According to DD-PBE0, the nitrogen-on-oxygen substitutional defect in amorphous indium-gallium-zinc oxide (In:Ga:Zn molar ratio of 2:1:1) (at an O site originally bonded to Zn at 1.94 Å, In at 2.12 Å, In at 2.14 Å, In at 2.19 Å, Fermi level at the conduction band minimum, against ½N2 and ½O2) (remark: a learned potential made the glass; not checked against measurements, and a related check on crystals missed; one site in one model) has an E_f (q = +1) of 6.09 eV and an E_f (q = -1) of 3.59 eV.

According to DD-PBE0 on HSE06 geometries, Si on In's site next to interstitial O in bixbyite In2O3 in Ia-3 (charge 0, spin 1/2, on the In site with 6 O at a mean 2.19 Å, about C1 symmetry, nucleus: O with 4 In at 2.14 to 2.28 Å, 2.6 Å from the atom with the most spin) (remark: this charge is never the stable one) has a ¹⁷O Fermi contact term of -8.40 MHz, an axial component of the ¹⁷O hyperfine tensor, (A∥ − A_iso)/2 of -5.24 MHz, a ¹⁷O NQCC of 2.06 MHz and a spin density integrated over the atom's Voronoi cell of 0.027 electrons.